Computed values

According to r²SCAN+D3(BJ), C2H6Cd in P21/c, monoclinic has a ΔE_f of -0.05 eV atom⁻¹.
At the r2SCAN level, BaCoNi3O8 in R-3m, rhombohedral shows a ΔE_f of -1.45 eV atom⁻¹.
According to r2SCAN, cubic perovskite CsHgCl3 has a N(E) within ~0.2 eV of E_F of 0.101 states/eV per atom, a Voigt–Reuss–Hill shear modulus of 13.05 GPa, a VRH-averaged elastic modulus E of 34.76 GPa, an elastic constant C11 of 56.24 GPa, an elastic constant C12 of 23.54 GPa and an elastic constant C44 of 11.22 GPa.
According to rev-vdW-DF2, GeTi4S7Se3 in P3m1, trigonal (with the lattice vectors of GeSn4S7Se3) has a theoretical bandgap of 0.00 eV.
At the PET-OMat-S (machine-learned potential) level, Ir3Pd in Pmmn, orthorhombic (remark: without LO-TO splitting) shows a maximum zone-center phonon frequency (no LO-TO splitting) of 208 cm⁻¹.
At the HSE06 level, Ti5Cr3C2N2 in C2, monoclinic (remark: doubtful) shows a theoretical bandgap of 0.00 eV.
At the BLYP level, ZrNiGe in Pnma, orthorhombic shows a N(E) within ~0.4 eV of E_F of 0.482 states/eV per atom.
According to vdW-DF2, HfSeHBr in R3m (remark: without LO-TO splitting) has a maximum zone-center phonon frequency (no LO-TO splitting) of 1036 cm⁻¹.
At the r2SCAN level, Y2Cu4Bi5 in I4/mmm, tetragonal (with the lattice vectors of Y2Cu4Sb5) shows a theoretical bandgap of 0.00 eV.
According to rVV10, C20H8F2Mn2O8S2 in P-1 (remark: doubtful) has a hole effective mass (harmonic mean over directions) of 3.583 m0.
According to r2SCAN, PtFe6Ni7 in P4/mmm, tetragonal (P = 6 GPa) has a V/N of 11.2 A^3/atom.
According to PET-OMat-S (machine-learned potential), LiZnAs in P63mc has a lowest Γ-point phonon frequency excluding acoustic modes (imaginary reported as negative) of 83.28 cm⁻¹.